crystal & system & method & remark & QCC C_Q for Zn-67 [MHz] \\
\hline
amorphous InZnO_x (In/Zn = 1/5) & Zn atom (bonded to 4 O; 3.71 Å from the defect) at an O vacancy (charge +2; the missing O was bonded to 4 Zn; nearest metals Zn at 1.7 Å, Zn at 2.4 Å, Zn at 2.7 Å, Zn at 2.9 Å and In at 3.1 Å) & HSE06 on r2SCAN geometries & such values missed their lab check; a learned potential made the glass; includes a lasting rearrangement of the glass & 19.5 \\
amorphous InGaZnO_x (In/Ga/Zn molar ratio 2/3/1) & Zn atom (bonded to 4 O; 3.32 Å from the defect) at an O vacancy (charge +2; the missing O was bonded to 3 In; nearest metals In at 2.2 Å, In at 2.4 Å, In at 2.7 Å, Ga at 2.8 Å and Zn at 3.3 Å) & HSE06 on r2SCAN geometries & such values missed their lab check; a learned potential made the glass; the sign means little, as η is near 1 & 23.5 \\
amorphous GaZnO_x (Ga/Zn = 1/5) & Zn atom (bonded to 4 O; 3.93 Å from the defect) at interstitial H (charge -1; as a hydroxyl; nearest metals Zn at 2.4 Å, Zn at 2.5 Å, Zn at 2.5 Å, Zn at 2.6 Å and Ga at 2.8 Å) & LAK on r2SCAN geometries & such values missed their lab check; a learned potential made the glass; metals trap two of the electrons, and in HSE06 such forms are almost never as stable as charge +1; includes a lasting rearrangement of the glass & -13.8 \\
amorphous InGaZnO_x (In/Ga/Zn molar ratio 2/1/1) & Zn atom (bonded to 4 O; to 5 O without the defect; 3.19 Å from the defect) at interstitial H (charge -1; as H on metal; nearest metals In at 1.8 Å, In at 1.9 Å, Zn at 2.7 Å, Zn at 3.0 Å and In at 3.2 Å) & LAK on r2SCAN geometries & such values missed their lab check; a learned potential made the glass; usually not the lowest form at this charge & 30.8 \\
amorphous GaZnO_x (Ga/Zn = 1/1) & Zn atom (bonded to 4 O at 1.91 to 2.22 Å), defect-free, melt-quenched sample 6 & LAK on r2SCAN geometries & such values missed their lab check; a learned potential made the glass & 30.5 \\
amorphous InGaZnO_x (In/Ga/Zn molar ratio 2/1/3) & Zn atom (bonded to 4 O; 3.72 Å from the defect) (the lower in coupling of 2 such) at an O vacancy (charge +2; the missing O was bonded to 2 In and 2 Zn; nearest metals In at 2.3 Å, In at 2.6 Å, Zn at 2.7 Å, Zn at 3.0 Å and Zn at 3.1 Å) & LAK on r2SCAN geometries & such values missed their lab check; a learned potential made the glass & -23.7 \\
amorphous Ga-Zn oxide (Ga:Zn = 1:2) & Zn atom (bonded to 4 O; 3.97 Å from the defect) at an O vacancy with one H 3.9 Å away (charge -1; as H on metal; the missing O was bonded to 4 Zn; the metals nearest to the vacant site are Zn at 1.6 Å, Zn at 1.8 Å, Zn at 1.9 Å, Zn at 2.1 Å and Zn at 2.9 Å) & LAK on r2SCAN geometries & such values missed their lab check; a learned potential made the glass; it may ionize in a larger cell; metals trap two of the electrons, and in HSE06 such forms are almost never as stable as charge +1 & 22.8 \\
amorphous InZnO_x (In/Zn = 1/3) & Zn atom (bonded to 4 O; 3.86 Å from the defect) at an O vacancy (charge 0; the missing O was bonded to 2 In and 1 Zn; nearest metals Zn at 1.2 Å, In at 1.9 Å, In at 2.1 Å, Zn at 3.2 Å and Zn at 3.4 Å) & HSE06 on r2SCAN geometries & such values missed their lab check; a learned potential made the glass & -22.4 \\